K2ThSnSe4 in P2/m, neutral H interstitial, 32-atom cell
functional: TASK
remark: doubtful: the moment doesn't fit the electron count, so bands are partly filled on this k-mesh
total spin magnetic moment of the cell: 0.501 μ_B
maximum site-projected spin moment: 0.052 μ_B

orthorhombic strontium bismuth sulfide SrBi2S4 in Cmcm, As substituting for S (next to 4 Bi), 1 in 16
functional: TM
total spin magnetic moment of the cell: 1 μ_B

ordered inverse spinel Zn2TiO4, Bi substituting for Zn (6-fold site), 1 in 8
functional: PBEsol+SOC
total spin magnetic moment of the cell: 0.923 μ_B
maximum site-projected spin moment: 0.349 μ_B
magnitude of the largest atomic orbital magnetic moment: 0.015 μ_B

rhombohedral lithium uranium oxide Li6UO6 in R-3m, F substituting for O, 1 in 24
functional: r²SCAN
total spin magnetic moment of the cell: 1 μ_B
maximum site-projected spin moment: 0.872 μ_B

MgPb3Sn2S6 in P3m1, Cl substituting for S (site 6 of 6), 1 in 18
functional: HSE
remark: doubtful
total spin magnetic moment of the cell: 0.500 μ_B
maximum site-projected spin moment: 0.018 μ_B

ZrS3 in P21/m, Pb substituting for Zr, 1 in 8
functional: rVV10
remark: doubtful: the moment doesn't fit the electron count, so bands are partly filled on this k-mesh
total spin magnetic moment of the cell: 1.333 μ_B
maximum site-projected spin moment: 0.138 μ_B

orthorhombic ordered AlP0.75As0.25 in Amm2, neutral vacant P site (site 2 of 4), 32-atom cell
functional: r²SCAN
remark: doubtful
total spin magnetic moment of the cell: 0.331 μ_B
maximum site-projected spin moment: 0.034 μ_B

TaCl3Br in Immm, neutral Cl vacancy (1-fold site), 30-atom cell
functional: vdW-DF-C09
total spin magnetic moment of the cell: 0.992 μ_B
maximum site-projected spin moment: 0.393 μ_B